First-principles data

Formula  Space group  System  Method  Remark  Result  experiment
NiAs-type CrTe  P6₃/mmc, hexagonal  -  WC  -  magnetic moment 1.97 μB per atom  saturation moment per atom = 1.2 μB (extrapolated to 0 K)
Cd₂STe  P3m1, trigonal  +1% (0001) biaxial strain  DFT-PBEsol  without LO-TO splitting  highest zone-center phonon 255 cm⁻¹  -